## single gas-phase pair of neutral Fe and I atoms, lowest state found, positive when the dipole vector (− to +) points toward I
scalar-relativistic r2SCAN results
dipole moment (0.3 Å apart): 0.33 D
dipole moment (0.35 Å apart): 0.80 D
dipole moment (0.4 Å apart): 1.02 D
dipole moment (0.45 Å apart): -1.73 D
dipole moment (0.5 Å apart): -0.37 D
dipole moment (0.6 Å apart): -0.69 D

## self-trapped holes (a peroxide at charge +2) in amorphous In-Ga oxide (In:Ga = 1:1), on atoms within a few Å of an O site at the top of the valence band, originally bonded to Ga at 1.87 Å, In at 2.04 Å, In at 2.23 Å
HSE results
remark: a learned potential made the glass; not checked against measurements, and a related check on crystals missed; a single hole may be bound too weakly; one site in one model; a lower form of another sort isn't counted
transition level below conduction band (+2/+1): 0.76 eV
transition level below conduction band (+1/0): 1.53 eV
transition level above valence band (+2/+1): 1.84 eV
transition level above valence band (+1/0): 1.07 eV

## Nb on Si's site in a stack of amorphous SiO2 between Ru(0001) electrodes with 1.1 more O per nm², 2.5 Å from the electrode's outer plane at interface 1, at a site bonded to 4 O, 10.5×10¹³ per cm²
LAK results
remark: one site in one model; only its sign was checked against measurements
shift of the electron barrier (positive if the effective work function rises): -0.21 eV

## rock-salt phase of MgO, R-3m phase, (111) film, biaxial strain of -1%, a ≤ b ≤ c in pseudocubic notation
r2SCAN+rVV10 results
remark: not checked against measurements
lattice constant a: 4.164 Å
lattice constant b: 4.164 Å
lattice constant c: 4.164 Å
volume per formula unit: 18.05 Å³
largest deviation of a cell angle from 90°: 0.5 degrees